Simulation summary

At the transition-state theory on ωB97M-V//r2SCAN+rVV10 level, the reaction O-H* + SiH3(NSi2H6) → O-SiH2(NSi2H6)* + H2 on amorphous SiO2 with 4.1 OH per 100 Å² of surface (1.45 nm² supercell, gas pressure 10 Pa) (remark: r2SCAN+rVV10 missed its lab check on sticking probabilities; one patch of a glass that a learned potential made; the slab has a lower form; with estimated vibrations) shows a log10[k(250 °C)/s⁻¹] for the adsorbed precursor state reacting of -4.3.

According to r2SCAN with HSE06 band edges + a polaron self-interaction correction, Ba on Zn's site in ZnInGaO4 (space group R3m) (in the growth that favours it most, with chemical potentials relative to the elements of -5.24 eV for Ba and -2.18 eV for Zn) (remark: not checked against measurements) has a defect formation energy ΔHD,q (q = +1, EF = EV) of 2.13 eV.